According to DFT-PBEsol, TiTaCN (space group #123) has a bulk modulus of 321 GPa.
At the SevenNet-0 (machine-learned potential) level, V6CN2 (space group #149) shows a bulk modulus of 234 GPa.
According to GFN1-xTB (tight binding), B3N2P (space group Imm2) has a bulk modulus of 272 GPa.
At the PET-OMat-S (machine-learned potential) level, Ti6GaAlC2 (space group #123) shows a bulk modulus of 150 GPa.